Computed values

GLLB-SC run on tin monoxide, freestanding sheet, lattice fixed to that of PbO (remark: doubtful) finished: hole mass (harmonic mean over directions) = 1.837 m_e